compound & symmetry & method & unscreened plasma energy of free electrons [eV] & least unscreened plasma energy over polarisations [eV] & lowest plasmon [eV] & width of clear window above plasmon [eV] & sunlight absorbed by an opaque piece [%] & daylight through a 10 nm film [%] \\
\hline
Ba3Ru2O7 & I4/mmm & r²SCAN & 2.73 & 0.18 & 1.42 & 0.85 & 67 & 86 \\